| compound | space group | system | method | remark | result |
|---|---|---|---|---|---|
| (101̄1)-oriented Ag₅Al₂ surface | R3̄m | film thickness 7.5 Å | GGA-PBEsol | - | density of states within about 0.2 eV of the Fermi energy 0.384 states/eV per atom |
| MgAgGaSe3 | Cm | - | GGA-PBEsol | - | enthalpy of formation -0.65 eV atom⁻¹ |
| InMn₂GaO₆ | R3 | substitutional Ge on the Ga site, sublattice concentration 1/4 | r2SCAN+rVV10 | - | M_tot per cell 33 Bohr magnetons; largest on-site spin moment 4.123 Bohr magnetons |
| (112̄0)-oriented La₂CoSi surface | R3m | film thickness 10.1 Å | MVS | - | work function Φ 2.80 eV |
| ZrAuZn₂ | F4̄3m | substitutional Cd on the Zn site (next to 4 Au and 4 Zn), sublattice concentration 1/16 | r2SCAN meta-GGA | - | ΔE_sub 0.13 eV |
| KReCl₅F | I4mm | - | r2SCAN meta-GGA | - | total magnetic moment per atom 0.25 Bohr magnetons per atom |
| CuTiZrS₄ | Imma | neutral Cu vacancy, 28-atom host supercell, chemical potentials taken from the elemental phases | r2SCAN+D3(BJ)-ATM | - | defect formation enthalpy ΔH_f 0.31 eV |
| (100)-oriented Hf₆CN₅ surface | C2/m | film thickness 6.8 Å | GGA-PBEsol | - | density of states within about 0.2 eV of the Fermi energy 0.251 states/eV per atom |
| (010)-oriented SnGe₄C surface | Cm | film thickness 5.7 Å | r2SCAN meta-GGA | - | mean nearest-neighbour distance 2.180 angstrom; film thickness t from the outermost nuclear positions 5.036 angstrom; shortest interatomic distance d_min 1.879 angstrom |
| (101̄0)-oriented BaPdAg₂In₄ surface | R3̄m | film thickness 6.7 Å | HSEsol | doubtful: it includes the strain energy of another functional's geometry | surface energy per unit area 0.85 J m⁻² |
| K₄NaAt₅ | R3̄m | - | r2SCAN meta-GGA | - | directional harmonic mean hole mass ⟨1/m_h*⟩⁻¹ 0.980 m0 |
| Y₃CoTe | P2₁/m | - | DFT-LDA | - | density of states within about 0.2 eV of the Fermi energy 0.808 states/eV per atom |
| (110)-oriented YSO surface | Cmce | film thickness 10.2 Å | GGA-PBEsol | - | CBM depth below vacuum 2.46 eV |
| SrInP | P4/nmm | (110) surface, 9.1 Å film | r2SCAN meta-GGA | - | mean nearest-neighbour distance 2.644 angstrom; film thickness t from the outermost nuclear positions 6.303 angstrom; shortest interatomic distance d_min 2.439 angstrom |
| KCuS | Cmcm | - | GGA-PBEsol | - | mean atomic volume 21.0 Å3/atom |
| thortveitite-type scandium pyrosilicate | - | substitutional Sr on the Sc site, sublattice concentration 1/6 | SevenNet-0 (machine-learned potential) | - | ΔE_sub 2.80 eV |
| (101)-oriented Ag₉Cu surface | P4/mmm | film thickness 8.5 Å | HSE06 hybrid DFT | - | density of states within about 0.2 eV of the Fermi energy 0.249 states/eV per atom |
| (110)-oriented Ti₂Ag₃ surface | P4/nmm | film thickness 4.7 Å | HSE06 hybrid DFT | - | work function Φ 4.10 eV |
| ZrHfPd2 | Cmmm | - | r2SCAN meta-GGA | - | density of states within about 0.4 eV of the Fermi energy 0.849 states/eV per atom; shear modulus (VRH average) 26.70 GPa; VRH Young's modulus 75.49 GPa; Poisson's ratio (Voigt–Reuss–Hill average) 0.414; isotropic aggregate V_P 4.086 km s⁻¹; transverse elastic wave velocity in the polycrystal 1.567 km s⁻¹ |
| (110)-oriented LaAgZn₂ surface | Fm3̄m | film thickness 12.1 Å | r2SCAN+SOC | - | surface energy per unit area 0.92 J m⁻² |
| Ca₂AgZn₂P₃ | P6₃/mmc | neutral P on the Zn site, supercell size: 48 atoms | GGA-PBEsol | - | calculated highest occupied to lowest unoccupied eigenvalue gap 0.000 eV |
| MgZn5SSe5 | Cm | Sb substituting for Zn (site 1 of 5), 1 in 15 | r2SCAN+D3(BJ) | - | calculated max. energy gap near E_F 0.671 eV; calculated highest occupied to lowest unoccupied eigenvalue gap 0.671 eV |
| cubic perovskite BaNbO3 | Pm-3m | As substituting for Nb, 1 in 7 | HSE06 hybrid DFT | - | ΔE_sub 4.58 eV |
| germanium(IV) selenide (GeSe₂) | I4̄2d | substitutional In on the Ge site, sublattice concentration 1/16 | HSE06 hybrid DFT | - | ΔE_sub 0.70 eV |